DFT results

BiSbS$_3$ (Pnma, #62) / r2SCAN+rVV10 / mass density: 5.68 g cm⁻³ / energy above the convex hull of competing phases: 4 meV atom⁻¹ / cohesive energy E$_c$: 3.30 eV per atom
MgBeTe$_2$ (magnesium beryllium telluride) (I$\bar{4}$2d, #122) / DD-r2SCANH with spin-orbit coupling / smallest vertical gap relative to the band gap E$_g$, both from DD-r2SCANH: 0.00 eV
Ni$_9$O$_{10}$ (nickel oxide) (P$\bar{1}$, #2) / DFT (r2SCAN) / elongation of the Wulff polyhedron: 1.02 / equilibrium morphology flatness: 1.09 / relative area of the most exposed facet family in the Wulff construction: 35 % / mean specific surface energy of the Wulff polyhedron: 1.09 J/m² / nanoparticle formation energy (size 5 nm): -1.034 eV per atom / Wulff shape sphericity Ψ: 0.82
kesterite-type ZnAg$_2$GeS$_4$ / a calculation of effective masses (r2SCAN on HSE06's structure, without spin-orbit coupling) / lightest principal electron mass: 0.19 mₑ / heaviest principal electron mass: 0.20 mₑ / DOS effective mass of electrons m$_{de}$: 0.19 mₑ / CB to CB+1 separation ΔE at the CBM k-point: 1.65 eV / smallest vertical gap to the next band up among states near the conduction band edge: 1.57 eV / energy of the lowest opposite-spin conduction state above the conduction band minimum: 0.00 eV
Nd2Ag2InSn (P3m1) / r2SCAN+rVV10 (remark: 4f moments left out) / magnetic moment per atom: 0.00 μB/atom
Eu$_2$Si (europium silicide) (Pnma, #62), (001) surface / DFT (r2SCAN) (remark: on (001), with the saddle 0.13 eV below the gas) / activation barrier E$_a$ for dissociative adsorption of NH$_3$(g) calculated with the r2SCAN functional: 0.00 eV
Pd$_4$Te$_3$I$_4$ (P$\bar{1}$, #2) / HSE06+D3 / theoretical energy band gap: 1.10 eV
V3GeC2 (P63/mmc) / DFT (r2SCAN) / mass density: 6.37 g cm⁻³ / energy above the convex hull of competing phases: 33 meV atom⁻¹ / cohesive energy E$_c$: 6.06 eV per atom / electronic density of states at the Fermi level N(E$_F$): 0.70 per eV per atom
Cs$_8$Mg$_4$MoO$_4$(SeO$_4$)$_7$·24H$_2$O (P1, #1) / DFT (r2SCAN) / mass density: 2.97 g cm⁻³ / energy above the convex hull of competing phases: -1 meV atom⁻¹ / cohesive energy E$_c$: 3.80 eV per atom
HoTe$_3$ (holmium telluride) (Cmcm, #63), (010) surface / r2SCAN+D4 / surface energy: 0.16 J/m²
VS (P63/mmc) / DFT (r2SCAN) / shear modulus μ: 66 GPa / modulus of elasticity in tension: 162 GPa
NaAlTe$_2$ (sodium aluminum telluride) (I$\bar{4}$2d, #122) / DFT (r2SCAN) / bulk elastic modulus: 24 GPa
Sr3Ru2O7 (Cmc21) / DFT (r2SCAN) (remark: the magnetic order is undecided) / largest atom-resolved magnetic moment: 1.12 Bohr magnetons / J$_s$: 0.30 T / magnitude of the spin polarisation of the Fermi-level density of states: 100 % / magnetic energy difference ΔE = E$_{other}$ − E$_{FM}$ (lowest-energy other order): 0.0 meV per magnetic atom
Pb(HCO$_2$)$_2$ (P2$_1$2$_1$2$_1$, #19) / hybrid DFT (HSE06) / theoretical energy band gap: 5.21 eV
Sn$_8$Zn$_3$Cd$_4$CoSb$_{16}$ (I$\bar{4}$, #82) / r2SCAN+rVV10 / mass density: 5.76 g cm⁻³ / cohesive energy E$_c$: 2.77 eV per atom / electronic density of states at the Fermi level N(E$_F$): 0.023 per eV per atom
alpha-NaFeO2-type HfSrN$_2$ / DFT (r2SCAN) / shear modulus μ: 123 GPa / modulus of elasticity in tension: 297 GPa
Ca$_2$BiScO$_6$ (calcium bismuth scandium oxide) (P2$_1$/c, #14) / G₀W₀@r2SCAN (with r2SCAN's spin-orbit coupling added) / theoretical minimum direct band gap (G0W0+SOC): 4.43 eV / theoretical G₀W₀+SOC gap difference E$_g$(direct) − E$_g$(fundamental): 0.11 eV
SrCd$_4$Sn$_2$ intermetallic (Cmmm, #65) / DFT (r2SCAN) / bulk elastic modulus: 48 GPa
CaZn$_2$F$_6$ (calcium zinc fluoride) (P$\bar{3}$1m, #162), (2$\bar{1}$$\bar{1}$2) surface / DFT (r2SCAN) / surface energy: 0.60 J/m²
Au2C3S3 (C2/m) / DFT (r2SCAN) / magnetic moment per atom: 0.00 μB/atom
ZrRuSi (zirconium ruthenium silicide) (P$\bar{6}$2m, #189) / DFT (r2SCAN) / theoretical energy band gap: 0.00 eV; vs experiment: band gap 0 eV (Fe2P type, a metal, no gap)
Zr$_2$FeGa$_8$ intermetallic (P4/mmm, #123) / DFT (r2SCAN) / minimum site-exchange energy of two unlike atoms: 1.70 eV
InTe$_2$Se (001) surface (P2$_1$/m, #11) / r2SCAN+rVV10 / E$_{vac}$ − E$_F$: 4.83 eV
UMoC$_2$ (uranium molybdenum carbide) (Pnma, #62) / DFT-PBEsol / shear modulus μ: 156 GPa / modulus of elasticity in tension: 395 GPa